Computed values

At the DFT (r2SCAN) level, NiTi$_{6}$N$_{7}$ (R$\bar{3}$) shows a density of 5.58 g/cm³, an energy above competing phases of 60 meV/atom, a cohesive energy of 6.38 eV/atom and a states at Fermi level of 0.29 per eV per atom. According to r2SCAN+rVV10, Zn$_{2}$AuSbO$_{6}$ (P2/m) has a net magnetic moment of 0.0 μB/atom.